Simulation summary

Within SevenNet-l3i5 (machine-learned potential), ZnInGaTe4 (I-4) is found to have a Debye temperature Θ_D from the average sound velocity of 172.4 K.

Within SevenNet-0 (machine-learned potential), rhombohedral YIn2AlO6 (R3) is found to have a Debye temperature Θ_D from the average sound velocity of 475.3 K.

V2Fe2BiSb (P-4m2) was studied in DFT-PBEsol, where its Debye temperature Θ_D from the average sound velocity equals 289.9 K.

In4PAs2Sb (Pmm2) was studied in DFT-PBE (remark: doubtful), where its Debye temperature Θ_D from the average sound velocity equals 230.7 K.